{"formula": "excess Ru atom in non-crystalline Zn2SiO4", "case": "EF = (E_VBM + E_CBM)/2", "xc": "r2SCAN+rVV10 on r2SCAN geometries", "remark": "not checked against measurements; a learned potential made the glass", "energetically favored charge state [e]": 2}
{"formula": "one Mo interstitial in porous carbon-doped oxide (SiCOH) with a methyl-to-Si ratio of 2/3", "case": "EF = (E_VBM + E_CBM)/2", "xc": "PBEsol on r2SCAN geometries", "remark": "not checked against measurements; the glass is a bond-switching model; a higher charge may be more stable", "energetically favored charge state [e]": 1}